r²SCAN run on Cu4SnPbSe6 (space group Cm) finished: density of states within about 0.4 eV of the Fermi level = 0.379 states/eV per atom
PET-MAD-S 1.6+D3(BJ) (machine-learned potential) run on MgCdSi2As4 (space group I-4) (remark: without LO-TO splitting) finished: highest zone-center phonon = 392 cm⁻¹
PBEsol+D3 run on GaAlAsSb (space group Pmm2), at 3 GPa finished: volume = 24.7 Å³ per atom
MACE-MPA-0 (machine-learned potential) run on SrCaAuAs (space group F-43m) finished: lowest optical phonon at the zone centre (negative if imaginary) = 72.13 cm⁻¹
GGA-PBEsol run on Cs2WOCl5 (space group I4mm) finished: bulk modulus = 12 GPa
SevenNet-l3i5 (machine-learned potential) run on Zr4PdZn (space group Cmmm) finished: volume = 20.5 Å³ per atom
PET-OMat-S (machine-learned potential) run on TiCo3Al2 (space group P4/mmm) finished: bulk modulus = 169 GPa
HSE06+BSE run on BaCF (space group C2/m), (001) biaxial strain, ε∥ = +2.4%, ε⊥ = 0 finished: binding energy of the lowest direct exciton = 1.322 eV, energy of the lowest bright exciton = 4.075 eV, refractive index at 589 nm with excitons = 1.761
HSE06+BSE run on fergusonite LuTaO4 (space group C2/c) (remark: doubtful) finished: binding energy of the lowest direct exciton = 0.813 eV, refractive index at 589 nm with excitons = 2.188
BLYP run on Zr6AuGa (space group Pm-3) finished: volume = 21.8 Å³ per atom
MS0 run on WGeSi (space group Cmmm) finished: volume = 14.1 Å³ per atom
GGA-PBEsol run on WVC2 (space group P31m) finished: lowest optical phonon at the zone centre (negative if imaginary) = 112.5 cm⁻¹, resistivity from phonons at 300 K (in the basal plane) = 35.32 μΩ cm, resistivity from phonons at 300 K (along c) = 72.57 μΩ cm, electron-phonon coupling constant λ = 0.571, electrons' mean free path at 300 K = 3.772 nm
r²SCAN run on orthorhombic PtSi, uniaxial [001] strain of +1% finished: lowest optical phonon at the zone centre (negative if imaginary) = -25.79 cm⁻¹
GGA-PBEsol run on NaNbO2 (space group P63/mmc) finished: elastic constant C33 = 298.1 GPa, elastic constant C44 = 50.79 GPa, Poisson's ratio (Hill average) = 0.246, longitudinal speed of sound in a polycrystal = 7.051 km/s, transverse speed of sound in a polycrystal = 4.090 km/s, elastic Debye temperature = 607.5 K
HSE run on AgCu5 (space group P4/mmm), uniaxial [110] strain of +0.75% finished: lowest optical phonon at the zone centre (negative if imaginary) = 71.22 cm⁻¹
HSE run on YCo2SiAs (space group Fmm2) finished: magnetic moment = 0.52 μB per atom
TM run on K3Co2BiO6 (space group C2/m) (remark: not the ground state) finished: magnetic moment = 0.50 μB per atom
r²SCAN run on TaAu (space group P4/nmm) finished: density = 17.91 g/cm³, mean distance to the nearest neighbour = 2.824 Å, lattice constant a = 3.416 Å, lattice constant c = 6.006 Å, mean distance from the Au site to its 14 nearest neighbours = 3.025 Å
B1WC run on LaPdAs (space group F-43m), on the lattice of LaPdSb finished: calculated band gap = 0.92 eV
r2SCAN+D3(BJ) run on Lu5TlWO12 (space group P1) finished: mean electronic relative permittivity = 4.611, long-wavelength refractive index (mean over directions) = 2.147
DFT-LDA run on BaSr2Tl4O9 (space group R32) finished: calculated smallest direct gap = 0.305 eV
EAM (force field) run on L12 PtPd3 (remark: without LO-TO splitting) finished: highest zone-center phonon = 211 cm⁻¹
r2SCAN+SOC run on CsCl-type NiMn, uniaxial [111] strain of +4.5% finished: magnetic moment = 2.41 μB per atom
HSE run on Mg2CdZnS4 (space group P3m1) finished: calculated band gap = 3.11 eV